Within rVV10, WMo2Te6 (C2/m) is found to have a N(E) within ~0.2 eV of E_F of 0.597 states/eV per atom.
Within HLE17, Ge7Si2C (R3m) is found to have a N(E) within ~0.2 eV of E_F of 0.063 states/eV per atom.
Within DFT (PBEsol), tetragonal PdCoMn2 (P4/mmm) is found to have a N(E) within ~0.2 eV of E_F of 0.619 states/eV per atom, a spin polarization near E_F of 58.20 % and a largest on-site spin moment of 3.431 μB.
Within r2SCAN meta-GGA, monoclinic ordered ScNbFeSi0.5Ge1.5 (Cm) (+1.5% biaxial strain in the (100) plane) is found to have a N(E) within ~0.2 eV of E_F of 0.660 states/eV per atom, an elastic strain energy of 5.792 meV atom⁻¹ and a direction-averaged in-plane stress σ_ip (positive for tension) of 3.794 GPa.
Within AM05, monoclinic SnY4Te4 (C2/m) (-0.75% biaxial strain in the (100) plane) is found to have a N(E) within ~0.2 eV of E_F of 0.134 states/eV per atom.
tetragonal GaCu4Y5 (P4/mmm) (+2.4% uniaxial strain along [001], other dimensions held) was studied in r2SCAN meta-GGA, where its N(E) within ~0.2 eV of E_F equals 0.603 states/eV per atom and its uniaxial tensile stress (negative in compression) equals 2.898 GPa.
monoclinic ordered Y2Sn0.5Ge0.5Se (P2/m) was studied in DFT-LDA, where its N(E) within ~0.2 eV of E_F equals 0.282 states/eV per atom.
orthorhombic PtNiSe2 (Pnnm) (on the lattice of NiPdSe2) was studied in vdW-DF2, where its N(E) within ~0.2 eV of E_F equals 0.566 states/eV per atom.
Fe5InAl4 (P4/mmm) was studied in DFT (PBEsol), where its N(E) within ~0.2 eV of E_F equals 1.119 states/eV per atom, its spin polarization near E_F equals -63.60 % and its largest on-site spin moment equals 2.008 μB.
monoclinic Rb2N2F (C2/m) (+1.2% shear strain between [001] and [010]) was studied in DFT (PBEsol), where its N(E) within ~0.2 eV of E_F equals 0.477 states/eV per atom, its elastic strain energy equals 0.120 meV atom⁻¹ and its shear stress τ equals 0.152 GPa.
Within r2SCAN meta-GGA, Fe (Fm-3m) (+1.5% uniaxial strain along [111]) is found to have a N(E) within ~0.2 eV of E_F of 0.825 states/eV per atom, an average band velocity magnitude at E_F of 4.409 10⁵ m/s and a spin polarization near E_F of -67.56 %.
hexagonal cobalt mononitride (P-6m2) was studied in HSE06 hybrid DFT, where its N(E) within ~0.2 eV of E_F equals 0.299 states/eV per atom and its average band velocity magnitude at E_F equals 6.577 10⁵ m/s.
Hg3SnSe2Te2 (P4mm) was studied in r2SCAN meta-GGA, where its N(E) within ~0.2 eV of E_F equals 0.381 states/eV per atom.
rhombohedral CuCo3TiTa (R3m) (+0.8% uniaxial strain along [0001]) was studied in r2SCAN meta-GGA, where its N(E) within ~0.2 eV of E_F equals 1.163 states/eV per atom, its elastic strain energy equals 0.861 meV atom⁻¹ and its uniaxial tensile stress (negative in compression) equals 2.519 GPa.
In6Ga2N (Fm-3m) was studied in HSE06 hybrid DFT (remark: doubtful), where its N(E) within ~0.2 eV of E_F equals 0.248 states/eV per atom.
Within DFT (PBEsol), orthorhombic Pd5V (Cmmm) (-0.8% biaxial strain in the (100) plane) is found to have a N(E) within ~0.2 eV of E_F of 1.021 states/eV per atom, a spin polarization near E_F of 23.86 %, a largest on-site spin moment of 0.503 μB, an elastic strain energy of 1.339 meV atom⁻¹ and a direction-averaged in-plane stress σ_ip (positive for tension) of -1.890 GPa.
Within r2SCAN meta-GGA, tetragonal ordered MnCo2Si0.5Ge0.5 (P4/mmm) (-2% biaxial strain in the (001) plane) is found to have a N(E) within ~0.2 eV of E_F of 0.281 states/eV per atom, a spin polarization near E_F of 94.41 %, a largest on-site spin moment of 3.274 μB, an elastic strain energy of 8.838 meV atom⁻¹ and a direction-averaged in-plane stress σ_ip (positive for tension) of -6.472 GPa.
orthorhombic Ni2PdRuB2 (Fmm2) (-2.4% biaxial strain in the (010) plane) was studied in r2SCAN meta-GGA (remark: doubtful: the average over energy may be far from the value at the Fermi level itself, and can even change the other way), where its N(E) within ~0.2 eV of E_F equals 0.413 states/eV per atom.
orthorhombic NiCoCr4B4 (Pmmm) (+2% biaxial strain in the (100) plane, other dimensions held) was studied in r2SCAN meta-GGA, where its N(E) within ~0.2 eV of E_F equals 0.667 states/eV per atom, its elastic strain energy equals 13.94 meV atom⁻¹ and its direction-averaged in-plane stress σ_ip (positive for tension) equals 12.33 GPa.
Within LAK, hexagonal Pd5Ba (P6/mmm) (on the lattice of BaAu5) is found to have a N(E) within ~0.2 eV of E_F of 1.020 states/eV per atom.
Within DFT (PBEsol), V7Mo2 (C2/m) (+0.75% biaxial strain in the (100) plane) is found to have a N(E) within ~0.2 eV of E_F of 1.337 states/eV per atom, an elastic strain energy of 1.463 meV atom⁻¹ and a direction-averaged in-plane stress σ_ip (positive for tension) of 2.493 GPa.
Within r²SCAN+SOC, orthorhombic SnGaIrCa (Cmc21) (at 0.5 GPa) is found to have a N(E) within ~0.2 eV of E_F of 0.441 states/eV per atom.
Within vdW-DF-cx, monoclinic Sn6AgNi2 (C2/m) is found to have a N(E) within ~0.2 eV of E_F of 0.453 states/eV per atom.
tetragonal CuPdZr2 (P4/mmm) (-1% uniaxial strain along [110]) was studied in DFT-LDA, where its N(E) within ~0.2 eV of E_F equals 1.124 states/eV per atom and its average band velocity magnitude at E_F equals 3.099 10⁵ m/s.
MoRh8 (I4/mmm) (-2% biaxial strain in the (001) plane) was studied in WC, where its N(E) within ~0.2 eV of E_F equals 1.017 states/eV per atom.
Within DFT-LDA, AgCu8 (R-3) (remark: doubtful) is found to have a N(E) within ~0.2 eV of E_F of 0.301 states/eV per atom.
Mg3YTe4 (Cmmm) was studied in DFT (PBEsol), where its N(E) within ~0.2 eV of E_F equals 0.361 states/eV per atom, its Hill-averaged shear modulus G_H equals 21.75 GPa, its polycrystalline Young's modulus (Hill) equals 56.85 GPa, its Voigt-Reuss-Hill Poisson ratio ν_VRH equals 0.307, its v_L (polycrystal) equals 3.877 km s⁻¹ and its polycrystalline transverse sound velocity equals 2.046 km s⁻¹.
Within HSE06 hybrid DFT, cubic NbTiSr2O6 (Fm-3m) is found to have a N(E) within ~0.2 eV of E_F of 0.165 states/eV per atom.
Within HSE06 hybrid DFT, orthorhombic NiPtCo2Ru4 (Amm2) (remark: doubtful: the cell isn't fully relaxed) is found to have a N(E) within ~0.2 eV of E_F of 0.456 states/eV per atom, a spin polarization near E_F of 0.33 % and a largest on-site spin moment of 2.235 μB.
Within AM05, orthorhombic In3Ni5 (Cmmm) (+1.6% biaxial strain in the (010) plane) is found to have a N(E) within ~0.2 eV of E_F of 0.597 states/eV per atom.
Within DFT (PBEsol), tetragonal ordered CaPd2As1.5Sb0.5 (P-4m2) is found to have a N(E) within ~0.2 eV of E_F of 0.477 states/eV per atom.
Within DFT (PBEsol), orthorhombic InPt2Y2 (Immm) (on the lattice of Y2Ni2In) is found to have a N(E) within ~0.2 eV of E_F of 0.648 states/eV per atom.